Computed values

## hydroxylated m-HfO2(-111) with 2.3 terminal and 2.3 bridging OH groups per nm², gain peak (mostly the O-H stretch of weakly hydrogen-bonded OH bonded to Al and Hf) in the infrared difference spectrum (after less before, reacting groups only, field normal to the surface, 20 cm-1 line width) of the step O-H* + AlEt3 → O-AlEt2* + C2H6, 1.3 nm² cell
r2SCAN+rVV10 results
remark: not checked against measurements; the product may have lower forms
IR intensity increase ΔI per cell, as one line of the same peak height: 4.0 km/mol

## low-cristobalite SiO2(101) (single-silanol coverage: 4.9 nm⁻²), gain peak (mostly the Si-O stretch of O bonded to Hf and Si) in the infrared difference spectrum (after less before, reacting groups only, field normal to the surface, 20 cm-1 line width) of the step O-Hf(NEtMe)(OH)2* + H2O → O-Hf(OH)3* + HNEtMe (earlier: Hf(NEtMe)4 binds at O-H and loses NEtMe as HNEtMe, then H2O replaces the grafted group's NEtMe with OH, releasing HNEtMe (twice)), 1.6 nm² cell
r2SCAN+rVV10 results
remark: not checked against measurements; the product may have lower forms
IR intensity increase ΔI per cell, as one line of the same peak height: 170 km/mol